{"formula": "hydroxylated α-Al2O3(1-102), with 4.1 terminal OH and 4.1 bridging OH per nm², after replacing 8.2 OH per nm² by Br", "case": "cell area 1.22 nm²", "xc": "r²SCAN+rVV10", "remark": "a rebuilt layer, which a real surface needn't reach; from a provisional projection; the starting surface has a lower form", "mean Br-Al ICOHP for added Br bonded to 2 Al [eV]": -4.08, "average Br–Al ICOBI of added Br atoms coordinated to 2 Al": 0.52}